Computed values

compound; symmetry; functional; calculated absorption onset relative to the band gap [eV]; threshold energy for direct absorption of 10 per micrometer [eV]; direct contribution to the absorption coefficient at 589 nm [per μm]; η_max of an ideal 0.5 μm thick solar cell (direct transitions only) [%]
Sr₂CuPoO₆; I4/m; r2SCAN shifted to the HSE06 gap; 0.19; 1.37; 35; 27.1